| Crystal | Case | Theory | Remark | Result |
|---|---|---|---|---|
| β-Si₃N₄ (0001) facet functionalized with NH₂ at 6.0/nm² and NH at 6.0/nm² | surface N atom (bonded to 2 H, and to N of the adsorbate; accepting an H bond from N; 0.7 Å above the adsorbate-free surface's top heavy atom) beside reacted NH (turned into H3N2 (with NH2 from the slab, on Si)), surface coverage 0.67 nm⁻² | PBEsol ΔSCF on r²SCAN+rVV10 geometries | its lab check passed, but had no case like this; other products may be lower | core-level N 1s binding energy (from the vacuum level of the adsorbate-free surface, calibrated to one measured line) 403.98 eV; core-level N 1s binding-energy shift (relative to the substrate's own line) 3.43 eV |
| OH-terminated α-cristobalite SiO₂(101) bearing 4.9 single Si–OH groups per square nanometer | N atom (in C7H13N2Zr; bonded to 2 C and Zr) of the adsorbed product of the step O-Zr(C5H5)(NMe2)2* + NH3 → O-Zr(C5H5)(NH2)(NMe2)* + HNMe2 (earlier: ZrCp(NMe2)3 binds at O-H and loses NMe2 as HNMe2), surface coverage 0.61 nm⁻² | r²SCAN ΔSCF on r²SCAN+rVV10 geometries | its lab check passed, but had no case like this; the product may have lower forms | core-level N 1s binding energy (from the vacuum level of the adsorbate-free surface, calibrated to one measured line) 403.47 eV |